Simulation summary

With GGA-PBEsol, we obtain for the band of the O-H stretch of hydrogen-bonded OH bonded to Si (the higher in wavenumber of 2 such; one mode per cell) at the reacting site after the step O-H* + SiMe3(NC4H8) → O-SiMe2(NC4H8)* + CH4 on α-cristobalite SiO2(101) surface with 4.9 single silanol groups per nm² (1.6 nm² cell) (remark: not checked against measurements; the product may have lower forms; rough, from few k-points) an infrared band strength per cell, summed over the two in-plane axes of 1100 km/mol.